Calculated properties

BeZnS₂ (space group P-4m2) by GGA-PBE => static dielectric constant κ 9
HfPtSi (space group F-43m) by DFT-LDA => static dielectric constant κ 19
CaGeN2 (space group R-3m) by GGA-PBEsol => static dielectric constant κ 10
CdTe, at 3 GPa by GGA-PBEsol (remark: doubtful) => static dielectric constant κ 11 [observed: CdTe (F-43m) at ambient pressure: static permittivity 10.5 (300 K)]